Calculated properties

With hybrid DFT (HSE06), we obtain for Nb$_{8}$Sn$_{3}$AuC$_{4}$ (space group No. 44) (remark: doubtful) a Nb$_{2}$AuC–Nb$_{2}$SnC mixing energy (P63/mmc endmembers as reference) of -15.10 meV atom⁻¹. With r2SCANh, we obtain for Tl at the Rb position in perovskite RbUO$_{3}$ (1/7 substitution) (remark: doubtful) a calculated max. energy gap near E$_{F}$ of 2.586 eV. Calculations on a neutral Ba vacancy (site 1 of 2) in Ba$_{3}$Hf$_{2}$ZrO$_{9}$ (space group No. 164) (45 atoms/cell) with DFT (r2SCAN) yield a total spin magnetic moment of the cell of 2 μ_B and a highest spin moment of any atom of 0.110 μ_B. With DFT (r2SCAN), we obtain for a neutral As vacancy in In2Al2P3As (space group Cmm2) (32-atom cell, from the pure elements) a formation energy of 3.58 eV. With SevenNet-l3i5 (machine-learned potential), we obtain for Pb substituting for In (next to 2 Ir) in BaIrIn4 (space group Pmma) (1 in 16) a substitution energy E$_{sub}$ of 0.68 eV. With rSCAN, we obtain for a (11-20)-oriented YGaN$_{2}$ surface (space group No. 156) (slab thickness = 3.5 Å) an E$_{vac}$ − E$_{VBM}$ of 3.84 eV. With r2SCAN+SOC, we obtain for Hg at the Al position (next to 4 As) in Ga$_{2}$Al$_{4}$N$_{3}$As$_{3}$ (space group No. 156) (1/12 substitution) a mean density of states in a window of roughly ±0.4 eV centred on E$_{F}$ of 0.110 states/eV per atom. Calculations on a neutral vanadium-on-W antisite defect (14-fold site) in V$_{4}$W$_{5}$ (space group No. 139) (27 atoms/cell) with vdW-DF2 yield a mean density of states in a window of roughly ±0.4 eV centred on E$_{F}$ of 0.893 states/eV per atom.